[DFT (r2SCAN)] TiAlN2 in I41/amd, Ag on Ti's site, an ordered alloy: partial charge on silver from Bader analysis = 0.52 e, local magnetic moment on Ag = 0.0 Bohr magnetons, trace of the relaxation volume tensor = 7.5 Å^3, d_min(Ag-N) = 2.24 Å, d_min(Ag-Al) = 2.90 Å